DFT results

compound; symmetry; case; functional; remark; result
2H-LiNbS2; P63/mmc; valence-band holes; HSE06+SOC; -; "600 K Seebeck coefficient when doped to 1e+18 carriers per cubic centimeter 501 μV/K; 600 K Seebeck coefficient when doped to 1e+19 carriers per cubic centimeter 305 μV/K; 600 K Seebeck coefficient when doped to 1e+20 carriers per cubic centimeter 135 μV/K"
Ag4CdGe2S7; Cc; holes; r2SCAN+SOC; The undoped crystal's own electrons and holes change the coefficient by 10 μV/K or more up to 10¹⁸ per cm³ at 900 K, and the second set's often at heavier doping and lower temperature too. Those values hang on the gap, and on giving electrons and holes the same relaxation time. r2SCAN usually makes a gap too narrow. HSE06 gives these bands a gap of 1.85 eV; "600 K Seebeck coefficient when doped to 1e+18 carriers per cubic centimeter 676 μV/K; 600 K Seebeck coefficient when doped to 1e+19 carriers per cubic centimeter 478 μV/K; 600 K Seebeck coefficient when doped to 1e+20 carriers per cubic centimeter 281 μV/K; 600 K Seebeck coefficient when doped to 1e+21 carriers per cubic centimeter 98 μV/K"
La5B4N9; Pbcm; valence-band holes; r2SCAN+SOC; -; "600 K Seebeck coefficient when doped to 1e+18 carriers per cubic centimeter 685 μV/K; 600 K Seebeck coefficient when doped to 1e+19 carriers per cubic centimeter 486 μV/K; 600 K Seebeck coefficient when doped to 1e+20 carriers per cubic centimeter 290 μV/K; 600 K Seebeck coefficient when doped to 1e+21 carriers per cubic centimeter 102 μV/K"
SrCaHf2O6; Imm2; holes; r2SCAN+SOC; -; "600 K Seebeck coefficient when doped to 1e+18 carriers per cubic centimeter 794 μV/K; 600 K Seebeck coefficient when doped to 1e+19 carriers per cubic centimeter 596 μV/K; 600 K Seebeck coefficient when doped to 1e+20 carriers per cubic centimeter 401 μV/K; 600 K Seebeck coefficient when doped to 1e+21 carriers per cubic centimeter 223 μV/K"
LaBiOS2; P4/nmm; conduction electrons; HSE06+SOC; -; "600 K Seebeck coefficient when doped to 1e+18 carriers per cubic centimeter -524 μV/K; 600 K Seebeck coefficient when doped to 1e+19 carriers per cubic centimeter -341 μV/K; 600 K Seebeck coefficient when doped to 1e+20 carriers per cubic centimeter -146 μV/K; 600 K Seebeck coefficient when doped to 1e+21 carriers per cubic centimeter -33 μV/K"
Hg2GeSe4; I-4; valence-band holes; HSE06+SOC; -; "600 K Seebeck coefficient when doped to 1e+18 carriers per cubic centimeter 601 μV/K; 600 K Seebeck coefficient when doped to 1e+19 carriers per cubic centimeter 406 μV/K; 600 K Seebeck coefficient when doped to 1e+20 carriers per cubic centimeter 228 μV/K; 600 K Seebeck coefficient when doped to 1e+21 carriers per cubic centimeter 107 μV/K"
Na2SiO3 (sodium metasilicate); Cmc21; conduction electrons; r2SCAN+SOC; -; "600 K Seebeck coefficient when doped to 1e+18 carriers per cubic centimeter -489 μV/K; 600 K Seebeck coefficient when doped to 1e+19 carriers per cubic centimeter -293 μV/K; 600 K Seebeck coefficient when doped to 1e+20 carriers per cubic centimeter -120 μV/K"
Ti9SnO20; C2/m; electrons; HSE06+SOC; -; "600 K Seebeck coefficient when doped to 1e+18 carriers per cubic centimeter -788 μV/K; 600 K Seebeck coefficient when doped to 1e+19 carriers per cubic centimeter -589 μV/K; 600 K Seebeck coefficient when doped to 1e+20 carriers per cubic centimeter -391 μV/K; 600 K Seebeck coefficient when doped to 1e+21 carriers per cubic centimeter -194 μV/K"